Relaxed structures from a DFT study of RhCl2 adsorbed on Al/Rh-terminated RhAl(110) precovered with 6.9 Al(CH3) per nm²

They can include metastable forms and reference structures, such as a clean host or a free molecule. Learned potentials proposed many of the starting structures, and made any amorphous part.

A slab (Al39C7Cl2H21Rh33, net moment 0.5 μB), relaxed in rev-vdW-DF2 with the first 32 atoms held:
102
Lattice="10.3569 0 0 -3.4523 9.7646 0 0 0 27.5" pbc="T T F"
Rh 0.863 1.221 6
Al 3.452 1.221 6
Rh 6.042 1.221 6
Al 8.631 1.221 6
Al 0 3.662 6
Rh 2.589 3.662 6
Al 5.178 3.662 6
Rh 7.768 3.662 6
Rh -0.863 6.103 6
Al 1.726 6.103 6
Rh 4.315 6.103 6
Al 6.905 6.103 6
Al -1.726 8.544 6
Rh 0.863 8.544 6
Al 3.452 8.544 6
Rh 6.042 8.544 6
Al 0 0 8.114
Rh 2.589 0 8.114
Al 5.178 0 8.114
Rh 7.768 0 8.114
Rh -0.863 2.441 8.114
Al 1.726 2.441 8.114
Rh 4.315 2.441 8.114
Al 6.905 2.441 8.114
Al -1.726 4.882 8.114
Rh 0.863 4.882 8.114
Al 3.452 4.882 8.114
Rh 6.042 4.882 8.114
Rh -2.589 7.324 8.114
Al 0 7.324 8.114
Rh 2.589 7.324 8.114
Al 5.179 7.324 8.114
Rh 0.88 1.2 10.221
Al 3.452 1.224 10.229
Rh 6.017 1.242 10.222
Al 8.634 1.22 10.203
Al -0.001 3.66 10.221
Rh 2.593 3.663 10.245
Al 5.181 3.661 10.238
Rh 7.742 3.678 10.225
Rh -0.863 6.098 10.233
Al 1.726 6.095 10.235
Rh 4.313 6.098 10.243
Al 6.904 6.105 10.226
Al -1.728 8.55 10.226
Rh 0.866 8.545 10.236
Al 3.45 8.544 10.212
Rh 6.069 8.536 10.217
Al 5.17 0.014 12.33
Al 1.699 2.441 12.304
Rh -0.846 2.469 12.288
Al 3.467 4.867 12.335
Al 8.622 4.884 12.331
Al 0.025 7.3 12.278
Al 5.172 7.349 12.284
Rh 4.29 9.731 12.27
Rh 2.581 0.007 12.431
Al 10.292 0.045 12.444
Al 6.984 2.384 12.359
Rh -2.578 7.344 12.424
Rh 4.332 2.446 12.471
Rh 0.864 4.875 12.476
Rh 6.049 4.889 12.462
Rh 2.581 7.308 12.458
Al -0.196 3.505 14.342
Al 3.512 8.697 14.278
Al 3.291 1.32 14.388
Al 5.374 3.549 14.41
Al 1.821 6.018 14.41
Al 6.753 6.255 14.365
Al -1.466 8.383 14.366
C -0.659 7.849 16.076
H 6.525 7.96 16.092
H 4.757 9.679 16.082
H -0.59 6.75 16.157
C 6.424 6.82 16.243
H 0.358 8.264 16.173
C 3.772 9.09 16.172
C 2.913 1.486 16.311
C 5.772 3.381 16.329
C -0.528 3.464 16.268
C 2.3 5.742 16.297
H 3.393 5.597 16.369
H 8.979 2.802 16.501
H 6.51 0.024 16.635
H 1.962 1.009 16.599
H 5.885 2.325 16.625
H 2.866 2.545 16.611
H 6.715 3.886 16.593
H 5.436 6.493 16.601
H -0.747 4.463 16.683
H 1.82 4.854 16.733
H 0.329 3.062 16.832
H 3.831 8.192 16.832
H 3.701 1.018 16.924
H 2.044 6.6 16.936
H 4.983 3.809 16.967
H 7.191 6.481 16.953
H -1.234 8.194 16.953
Rh 5.736 8.897 17.475
Cl 8.452 0.91 18.653
Cl -2.799 8.701 18.773

A slab (Al39C7Cl2H21Rh33, net moment 0.5 μB), relaxed in rev-vdW-DF2 with the first 32 atoms held:
102
Lattice="10.3569 0 0 -3.4523 9.7646 0 0 0 27.5" pbc="T T F"
Rh 0.863 1.221 6
Al 3.452 1.221 6
Rh 6.042 1.221 6
Al 8.631 1.221 6
Al 0 3.662 6
Rh 2.589 3.662 6
Al 5.178 3.662 6
Rh 7.768 3.662 6
Rh -0.863 6.103 6
Al 1.726 6.103 6
Rh 4.315 6.103 6
Al 6.905 6.103 6
Al -1.726 8.544 6
Rh 0.863 8.544 6
Al 3.452 8.544 6
Rh 6.042 8.544 6
Al 0 0 8.114
Rh 2.589 0 8.114
Al 5.178 0 8.114
Rh 7.768 0 8.114
Rh -0.863 2.441 8.114
Al 1.726 2.441 8.114
Rh 4.315 2.441 8.114
Al 6.905 2.441 8.114
Al -1.726 4.882 8.114
Rh 0.863 4.882 8.114
Al 3.452 4.882 8.114
Rh 6.042 4.882 8.114
Rh -2.589 7.324 8.114
Al 0 7.324 8.114
Rh 2.589 7.324 8.114
Al 5.179 7.324 8.114
Rh 0.88 1.197 10.217
Al 3.45 1.22 10.226
Rh 6.017 1.24 10.225
Al 8.632 1.217 10.203
Al -0.001 3.664 10.212
Rh 2.593 3.666 10.243
Al 5.18 3.659 10.238
Rh 7.74 3.678 10.222
Rh -0.863 6.1 10.236
Al 1.733 6.105 10.235
Rh 4.316 6.099 10.245
Al 6.901 6.102 10.229
Al -1.732 8.544 10.226
Rh 0.868 8.546 10.233
Al 3.454 8.545 10.222
Rh 6.067 8.535 10.221
Al 5.174 0.008 12.331
Al 1.7 2.439 12.284
Rh -0.84 2.476 12.27
Al 3.472 4.873 12.334
Al 8.615 4.885 12.329
Al 0.03 7.307 12.278
Al 5.169 7.349 12.304
Rh 4.295 9.739 12.289
Al 10.293 0.046 12.444
Al 6.985 2.385 12.359
Rh 7.759 7.329 12.43
Rh -0.879 9.747 12.424
Rh 4.311 2.432 12.463
Rh 0.875 4.895 12.457
Rh 6.043 4.865 12.471
Rh 2.596 7.325 12.475
Al -0.124 3.555 14.278
Al 3.534 8.779 14.343
Al 3.258 1.312 14.365
Al 5.349 3.515 14.411
Al 1.838 6.041 14.409
Al 6.759 6.22 14.388
Al -1.488 8.353 14.365
H 1.573 0.958 16.091
H -0.638 2.055 16.081
C -0.715 7.771 16.076
C 2.615 1.433 16.243
C -0.409 3.18 16.172
H -0.767 6.673 16.174
H 0.343 8.073 16.157
C 5.638 3.197 16.33
C 2.257 5.68 16.297
C 6.481 6.519 16.312
C 3.462 9.101 16.269
H 2.742 4.69 16.371
H 7.25 0.358 16.506
H 5.474 2.142 16.597
H 2.594 2.473 16.601
H 6.67 3.443 16.627
H 9.051 3.621 16.634
H 5.468 6.21 16.615
H 6.614 7.575 16.601
H 2.946 6.419 16.73
H 2.45 8.965 16.686
H 0.457 3.422 16.832
H 4.134 8.429 16.828
H 1.362 5.65 16.936
H 7.187 5.933 16.923
H 3.19 0.822 16.952
H 4.971 3.802 16.966
H -1.233 8.197 16.953
Rh 0.425 1.389 17.473
Cl 8.859 1.488 18.647
Cl -2.236 9.502 18.771

A slab (Al39C7Cl2H21Rh33, net moment 0.6 μB), relaxed in rev-vdW-DF2 with the first 32 atoms held:
102
Lattice="10.3569 0 0 -3.4523 9.7646 0 0 0 27.5" pbc="T T F"
Rh 0.863 1.221 6
Al 3.452 1.221 6
Rh 6.042 1.221 6
Al 8.631 1.221 6
Al 0 3.662 6
Rh 2.589 3.662 6
Al 5.178 3.662 6
Rh 7.768 3.662 6
Rh -0.863 6.103 6
Al 1.726 6.103 6
Rh 4.315 6.103 6
Al 6.905 6.103 6
Al -1.726 8.544 6
Rh 0.863 8.544 6
Al 3.452 8.544 6
Rh 6.042 8.544 6
Al 0 0 8.114
Rh 2.589 0 8.114
Al 5.178 0 8.114
Rh 7.768 0 8.114
Rh -0.863 2.441 8.114
Al 1.726 2.441 8.114
Rh 4.315 2.441 8.114
Al 6.905 2.441 8.114
Al -1.726 4.882 8.114
Rh 0.863 4.882 8.114
Al 3.452 4.882 8.114
Rh 6.042 4.882 8.114
Rh -2.589 7.324 8.114
Al 0 7.324 8.114
Rh 2.589 7.324 8.114
Al 5.179 7.324 8.114
Rh 0.861 1.22 10.244
Al 3.454 1.22 10.231
Rh 6.012 1.232 10.219
Al 8.632 1.221 10.215
Al -0.003 3.661 10.243
Rh 2.589 3.663 10.244
Al 5.181 3.663 10.225
Rh 7.772 3.668 10.246
Rh -0.866 6.096 10.244
Al 1.728 6.103 10.216
Rh 4.339 6.088 10.218
Al 6.904 6.104 10.233
Al -1.726 8.543 10.224
Al 3.448 8.544 10.201
Rh 6.065 8.527 10.217
Rh 0.845 8.567 10.218
Rh 7.787 0.026 12.271
Al 1.71 2.449 12.297
Al 6.914 2.419 12.287
Al 3.47 4.886 12.33
Al 0.03 7.319 12.283
Rh 2.568 7.29 12.287
Al 5.096 7.383 12.342
Al 6.904 9.749 12.343
Rh 4.327 2.436 12.442
Al 8.62 4.89 12.359
Rh 7.762 7.326 12.444
Al 1.793 9.716 12.42
Rh -0.852 9.759 12.437
Rh 9.486 2.433 12.474
Rh 0.866 4.883 12.468
Rh 6.04 4.898 12.451
Al 8.496 1.008 14.33
Al 1.902 6.245 14.332
Al 3.298 1.334 14.353
Al 5.361 3.544 14.38
Al 0.002 3.668 14.378
Al 6.703 6.261 14.386
Al -1.519 8.397 14.374
C 8.357 0.596 16.24
C -0.997 8.033 16.237
C 2.887 1.587 16.262
C 5.782 3.263 16.284
C -0.021 3.565 16.33
C 2.295 6.289 16.255
C 6.321 6.58 16.288
H 1.842 1.143 16.396
H 0.042 8.351 16.422
H 4.147 9.568 16.369
H 2.944 2.66 16.542
H 6.797 3.62 16.525
H 2.909 5.418 16.546
H 5.299 6.256 16.54
H -1.063 6.956 16.462
H 2.874 7.194 16.501
H 6.398 7.65 16.534
H 9.312 0.212 16.64
H 5.731 2.199 16.559
H -0.2 2.463 16.556
H 0.934 3.943 16.781
H -0.838 4.101 16.84
H 3.569 1.027 16.92
H 8.078 1.443 16.883
H 1.401 6.278 16.895
H 5.092 3.801 16.954
H 7.006 6.044 16.963
H -1.617 8.555 16.985
Rh 1.173 2.173 17.867
Cl 2.246 0.826 19.298
Cl -0.359 2.753 19.395

A slab (Al39C7Cl2H21Rh33, net moment 0.6 μB), relaxed in rev-vdW-DF2 with the first 32 atoms held:
102
Lattice="10.3569 0 0 -3.4523 9.7646 0 0 0 27.5" pbc="T T F"
Rh 0.863 1.221 6
Al 3.452 1.221 6
Rh 6.042 1.221 6
Al 8.631 1.221 6
Al 0 3.662 6
Rh 2.589 3.662 6
Al 5.178 3.662 6
Rh 7.768 3.662 6
Rh -0.863 6.103 6
Al 1.726 6.103 6
Rh 4.315 6.103 6
Al 6.905 6.103 6
Al -1.726 8.544 6
Rh 0.863 8.544 6
Al 3.452 8.544 6
Rh 6.042 8.544 6
Al 0 0 8.114
Rh 2.589 0 8.114
Al 5.178 0 8.114
Rh 7.768 0 8.114
Rh -0.863 2.441 8.114
Al 1.726 2.441 8.114
Rh 4.315 2.441 8.114
Al 6.905 2.441 8.114
Al -1.726 4.882 8.114
Rh 0.863 4.882 8.114
Al 3.452 4.882 8.114
Rh 6.042 4.882 8.114
Rh -2.589 7.324 8.114
Al 0 7.324 8.114
Rh 2.589 7.324 8.114
Al 5.179 7.324 8.114
Rh 0.883 1.196 10.216
Al 3.453 1.222 10.228
Rh 6.018 1.237 10.223
Al 8.629 1.21 10.201
Al 0 3.662 10.207
Rh 2.592 3.668 10.242
Al 5.181 3.661 10.233
Rh 7.742 3.677 10.214
Rh -0.863 6.105 10.239
Al 1.729 6.104 10.236
Rh 4.314 6.098 10.243
Al 6.905 6.108 10.225
Al -1.727 8.548 10.235
Rh 0.865 8.547 10.244
Al 3.45 8.544 10.225
Rh 6.069 8.535 10.223
Al 1.697 2.442 12.283
Al 6.988 2.38 12.344
Rh -0.848 2.464 12.259
Al 3.467 4.872 12.343
Al 8.612 4.887 12.311
Al 0.018 7.314 12.303
Al 5.17 7.345 12.292
Rh 4.285 9.724 12.3
Rh 2.583 0.012 12.445
Al 5.177 0.011 12.352
Al 10.29 0.046 12.432
Rh 6.054 4.886 12.448
Rh 4.327 2.447 12.45
Rh 0.858 4.879 12.456
Rh -2.585 7.346 12.451
Rh 2.581 7.305 12.469
Al -0.185 3.541 14.274
Al 3.564 8.688 14.34
Al 3.249 1.381 14.386
Al 5.396 3.537 14.373
Al 1.779 6.037 14.406
Al 6.755 6.229 14.385
Al -1.531 8.435 14.388
H 8.804 2.535 15.897
H 6.409 2.094 16.072
C -0.873 3.442 16.12
C 5.901 3.106 16.226
C 2.736 1.72 16.256
C 1.965 5.753 16.341
C 6.431 6.511 16.309
C -0.992 8.126 16.258
C 3.605 8.737 16.281
H -1.4 4.38 16.358
H 1.739 1.316 16.499
H 2.716 2.802 16.464
H -0.937 7.05 16.489
H -0.003 8.565 16.468
H 3.009 5.476 16.573
H 5.484 6.051 16.631
H 6.382 7.583 16.557
H 4.386 9.43 16.636
H 6.595 3.857 16.681
H 1.322 4.946 16.719
H 3.8 7.751 16.724
H 2.658 9.107 16.71
H 5.071 2.944 16.926
H -0.107 3.221 16.871
H 7.226 6.076 16.937
H 1.741 6.659 16.923
H 3.447 1.274 16.972
H -1.701 8.576 16.971
Rh 7.812 2.282 17.413
Cl 9.538 1.129 18.311
Cl 6.313 1.433 18.881

A slab (Al39C7Cl2H21Rh33), relaxed in rev-vdW-DF2 with the first 32 atoms held:
102
Lattice="10.3569 0 0 -3.4523 9.7646 0 0 0 27.5" pbc="T T F"
Rh 0.863 1.221 6
Al 3.452 1.221 6
Rh 6.042 1.221 6
Al 8.631 1.221 6
Al 0 3.662 6
Rh 2.589 3.662 6
Al 5.178 3.662 6
Rh 7.768 3.662 6
Rh -0.863 6.103 6
Al 1.726 6.103 6
Rh 4.315 6.103 6
Al 6.905 6.103 6
Al -1.726 8.544 6
Rh 0.863 8.544 6
Al 3.452 8.544 6
Rh 6.042 8.544 6
Al 0 0 8.114
Rh 2.589 0 8.114
Al 5.178 0 8.114
Rh 7.768 0 8.114
Rh -0.863 2.441 8.114
Al 1.726 2.441 8.114
Rh 4.315 2.441 8.114
Al 6.905 2.441 8.114
Al -1.726 4.882 8.114
Rh 0.863 4.882 8.114
Al 3.452 4.882 8.114
Rh 6.042 4.882 8.114
Rh -2.589 7.324 8.114
Al 0 7.324 8.114
Rh 2.589 7.324 8.114
Al 5.179 7.324 8.114
Rh 0.838 1.234 10.21
Al 8.631 1.223 10.223
Al 3.455 1.253 10.23
Al 5.15 3.648 10.23
Rh 7.776 3.646 10.193
Rh -0.838 6.078 10.241
Al 1.721 6.113 10.247
Rh 4.291 6.119 10.197
Al 6.933 6.119 10.227
Al -1.734 8.52 10.22
Rh 0.888 8.542 10.188
Rh 6.046 8.54 10.204
Al 3.451 8.558 10.225
Rh 6.016 1.234 10.252
Al -0.01 3.662 10.264
Rh 2.561 3.67 10.283
Rh 2.641 0.032 12.223
Rh 6.028 4.838 12.231
Rh 7.771 0.021 12.313
Al 6.877 2.423 12.338
Al 3.487 4.993 12.322
Al 5.163 7.236 12.305
Rh -2.552 7.307 12.335
Al -0.038 7.401 12.294
Al -3.36 9.758 12.348
Al 5.158 0.061 12.407
Al 1.609 2.36 12.4
Rh 9.415 2.461 12.426
Al 8.574 4.877 12.365
Rh 2.544 7.413 12.42
Rh 0.906 4.928 12.534
Rh 4.228 2.534 12.607
Rh 6.037 8.339 14.192
Al 3.01 0.934 14.407
Al 8.963 0.983 14.444
Al 5.503 3.85 14.354
Al 1.515 6.423 14.418
Al 3.629 8.51 14.406
Al -0.125 3.609 14.45
Al 2.577 3.633 14.506
Cl -2.38 7.115 14.912
Cl 6.298 0.392 15.705
H 5.324 6.661 15.996
C 4.809 7.629 15.978
H 7.194 3.288 16.108
H -1.321 5.091 16.143
C 6.2 3.751 16.179
C 1.057 7.052 16.23
H 3.742 7.379 16.202
C 2.861 0.57 16.342
C 9.678 0.991 16.314
C -0.698 4.192 16.256
H 1.179 8.142 16.287
C 3.046 4.276 16.353
H 0.002 6.828 16.441
H 10.128 0.005 16.51
H 0.104 1.738 16.494
H 3.733 5.12 16.491
H -1.018 9.327 16.469
H 6.338 4.746 16.63
H 3.841 0.599 16.838
H 2.196 1.283 16.848
H 3.487 3.397 16.846
H 9.065 3.433 16.775
H 5.123 8.251 16.825
H 5.595 3.131 16.852
H 0.146 4.446 16.911
H 2.108 4.506 16.874
H 8.868 1.15 17.042
H 1.667 6.606 17.028
